Calculated properties

compound  case  method  remark  result
unpassivated Si0.5Ge0.5(100), p(2×2) buckled-dimer reconstruction  etch step (*Ge)2(*SiF)GeF → the surface without it + GeF2(g) (GeF2 leaving, with its neighbour's F; once the site has reacted with 1 F2), in-plane cell area of 1.22 nm²  r2SCAN+rVV10  not checked against measurements; for the first to leave a perfect terrace; it's only for a move to another site; one random arrangement of the alloy; other bonds change too  reaction energy (to the adsorbed products, before desorption) 3.52 eV
bare α-Al2O3(1-102)  etch step *AlF + HF(g) → *AlF-F + H (on 1 O), where F is shared with Al (HF splitting its H-F bond; once the site has reacted with 1 HF), 1.22 nm² cell  HSE06-D3(BJ)//r2SCAN+rVV10  not checked against measurements  reaction energy (from the separated reactants to the product) -1.05 eV
otherwise clean 2×2-reconstructed InP(111)A  reaction Cl* + H* → HCl(g) (recombinative desorption) at two bonded surface atoms (In-Cl and P-H), surface supercell of 1.80 nm²  rev-vdW-DF2//r2SCAN+rVV10  not checked against measurements  reaction energy (to the separated products) 1.23 eV; reaction energy (to the adsorbed products, before desorption) 0.92 eV; desorption energy of the gaseous product 0.32 eV
(2×1) Si(100) with one hydrogen atom chemisorbed on each atom of the surface dimers  etch step (*Si)2(*SiH)SiH + H(g) → (*Si)2SiH2 + *SiH• (H• breaking the Si-Si dimer bond; biaxially strained by +2%), in-plane cell area of 1.23 nm²  rev-vdW-DF2//r2SCAN+rVV10  not checked against measurements  reaction energy (from the separated reactants to the product) -1.38 eV